pentacopper silicide (Cu5Si) (No. 155) was studied in r²SCAN+SOC, where its mean atomic volume equals 11.5 Å³/atom.